Simulation summary

non-crystalline InGaZnO$_4$ formed by cooling at 270 kelvin per picosecond, O atom (bonded to 3 In and 1 Ga; 3.56 Å from the defect) at interstitial H (charge -1; as a hydroxyl; nearest metals Ga at 2.4 Å, In at 2.5 Å, Zn at 2.6 Å, In at 2.7 Å and Zn at 2.7 Å) by LAK on r2SCAN geometries (remark: such values missed their lab check; a learned potential made the glass; it may ionize in a larger cell; metals trap two of the electrons, and in HSE06 such forms are almost never as stable as charge +1; includes a lasting rearrangement of the glass) -> C_Q(¹⁷O) -2.75 MHz